Computed values

Q: What does r2SCAN+rVV10 give for amorphous silicon magnesium oxynitride (Mg/(Si+Mg) = 0.27, N/(N+O) = 0.73) (remark: a learned potential made the glass)?
A: The density (d) is 2.949 g cm⁻³, the elastic modulus is 187 GPa, the mean cationic coordination number ⟨CN⟩ is 4.18, the mean nearest-neighbour bond distance is 1.835 Å and the ΔEf is -1.59 eV/atom.

Q: What does r2SCAN with HSE06's shift give for a-Ti0.6Al0.4O1.8 (remark: a learned potential made the glass)?
A: The computed optical band gap (Tauc) is 4.20 eV and the RI at 633 nm is 2.112.

Q: What does r2SCAN with HSE06's shift give for a-Si0.68P0.26Al0.06O2.1 (remark: a learned potential made the glass)?
A: The computed optical band gap (Tauc) is 7.74 eV and the RI at 633 nm is 1.466.

Q: What does r2SCAN+rVV10 give for a-Zn0.56In0.28Si0.16O1.3 (remark: a learned potential made the glass)?
A: The density (d) is 5.435 g cm⁻³, the elastic modulus is 91.7 GPa, the mean cationic coordination number ⟨CN⟩ is 4.61, the mean nearest-neighbour bond distance is 1.996 Å and the ΔEf is -1.92 eV/atom.

Task: estimate the r2SCAN with HSE06's shift result for amorphous In61Zn39 oxide (remark: a learned potential made the glass).
Answer: RI at 633 nm 2.176

Task: estimate the r2SCAN+rVV10 result for amorphous B64Si36 oxynitride with 16% N (remark: a learned potential made the glass).
Answer: density (d) 2.097 g cm⁻³, elastic modulus 53.1 GPa, mean cationic coordination number ⟨CN⟩ 3.34, mean nearest-neighbour bond distance 1.497 Å and ΔEf -2.37 eV/atom

Q: What does r2SCAN+rVV10 give for a-In0.71Ga0.16Zn0.13Ox (remark: a learned potential made the glass)?
A: The density (d) is 6.650 g cm⁻³, the elastic modulus is 114 GPa, the mean cationic coordination number ⟨CN⟩ is 5.38, the mean nearest-neighbour bond distance is 2.114 Å and the ΔEf is -1.80 eV/atom.

Task: estimate the r²SCAN result for a-Ta0.64Mg0.36O1.96 (remark: a learned potential made the glass).
Answer: εs 16.1

Task: estimate the r2SCAN with HSE06's shift result for amorphous aluminum scandium zirconium oxynitride (Sc/(Al+Sc+Zr) = 0.06, Zr/(Al+Sc+Zr) = 0.06, N/(N+O) = 0.29) (remark: a learned potential made the glass).
Answer: computed optical band gap (Tauc) 4.60 eV and RI at 633 nm 1.880

Task: estimate the r2SCAN with HSE06's shift result for a-As0.26Se0.43S0.31 (remark: a learned potential made the glass; this method failed a lab check: Tauc gap, between like materials).
Answer: computed optical band gap (Tauc) 1.78 eV

Q: What does r2SCAN with HSE06's shift give for a-B0.6Al0.4O1.5 (remark: a learned potential made the glass)?
A: The computed optical band gap (Tauc) is 6.87 eV and the RI at 633 nm is 1.551.

Task: estimate the r2SCAN+rVV10 result for a-Si–N (76 at.% Si and 24 at.% N, 2.589 g/cc) (remark: a learned potential made the glass).
Answer: elastic modulus 154 GPa, average CN 3.77, mean nearest-neighbour bond distance 2.124 Å, ΔEf -0.234 eV/atom and P 0.44 GPa

Task: estimate the r2SCAN with HSE06's shift result for a-Ge0.41As0.28Te0.31 (remark: a learned potential made the glass).
Answer: RI at 1550 nm 4.686

Q: What does r2SCAN+rVV10 give for a-Ge0.35As0.09Se0.56 (remark: a learned potential made the glass)?
A: The density (d) is 4.424 g cm⁻³, the elastic modulus is 21.1 GPa, the average CN is 2.76, the mean nearest-neighbour bond distance is 2.415 Å and the ΔEf is -0.151 eV/atom.

Task: estimate the r²SCAN result for Co0.59Ga0.07B0.29C0.05 metallic glass (remark: a learned potential made the glass).
Answer: density (d) 7.877 g cm⁻³, average CN 11.5, mean nearest-neighbour bond distance 2.338 Å and ΔEf 0.0218 eV/atom

Task: estimate the r²SCAN result for amorphous hafnium zirconium oxynitride (Zr/(Hf+Zr) = 0.14, N/(N+O) = 0.12) (remark: a learned potential made the glass).
Answer: εs 22.1

Q: What does r2SCAN+rVV10 give for a-In0.57Sn0.21Zn0.13Hf0.09O1.59 (remark: a learned potential made the glass)?
A: The density (d) is 6.940 g cm⁻³, the elastic modulus is 116 GPa, the mean cationic coordination number ⟨CN⟩ is 5.62, the mean nearest-neighbour bond distance is 2.120 Å and the ΔEf is -1.95 eV/atom.

Task: estimate the r²SCAN result for amorphous Mo52W34Zr14 (remark: a learned potential made the glass).
Answer: density (d) 12.12 g cm⁻³, average CN 12.8, mean nearest-neighbour bond distance 2.931 Å and ΔEf 0.312 eV/atom

Task: estimate the r2SCAN+rVV10 result for a-Sn0.31Zn0.3Si0.24Ga0.15O1.63 (remark: a learned potential made the glass).
Answer: density (d) 5.055 g cm⁻³, elastic modulus 102 GPa, mean cationic coordination number ⟨CN⟩ 4.73, mean nearest-neighbour bond distance 1.931 Å and ΔEf -2.06 eV/atom

Q: What does r2SCAN with HSE06's shift give for amorphous Al74Si26 oxynitride with 11% N (remark: a learned potential made the glass)?
A: The computed optical band gap (Tauc) is 5.45 eV and the RI at 633 nm is 1.687.

Q: What does r2SCAN with HSE06's shift give for a-Hf0.63Ti0.37O2 (remark: a learned potential made the glass)?
A: The computed optical band gap (Tauc) is 4.29 eV and the RI at 633 nm is 2.201.

Q: What does r2SCAN+rVV10 give for amorphous Hf17W9Te74 oxide (remark: a learned potential made the glass)?
A: The density (d) is 6.141 g cm⁻³, the elastic modulus is 56.6 GPa, the mean cationic coordination number ⟨CN⟩ is 4.49, the mean nearest-neighbour bond distance is 1.977 Å and the ΔEf is -1.68 eV/atom.

Q: What does r2SCAN+rVV10 give for a-Sn0.76W0.14Zn0.1O2.04 (remark: a learned potential made the glass)?
A: The density (d) is 6.453 g cm⁻³, the elastic modulus is 107 GPa, the mean cationic coordination number ⟨CN⟩ is 5.59, the mean nearest-neighbour bond distance is 2.030 Å and the ΔEf is -1.80 eV/atom.

Q: What does r²SCAN give for amorphous Fe50B25Co13Zr12 (remark: a learned potential made the glass)?
A: The density (d) is 7.246 g cm⁻³, the average CN is 11.8, the mean nearest-neighbour bond distance is 2.513 Å and the ΔEf is -0.0823 eV/atom.